{"formula": "MnIr7", "sg": "I4/mmm", "case": "V substituting for Mn, 1 in 4", "xc": "DFT (PBEsol)", "energy of substitution [eV]": -1.4}
{"formula": "Hg2MgZn3SSe5", "sg": "Cm, #8", "xc": "DFT-LDA", "remark": "doubtful: it includes the strain energy of another functional's geometry", "mixing energy relative to Hg2Zn4SSe5 and Hg2Mg4SSe5 in the Cm structure [meV/atom]": 1.966}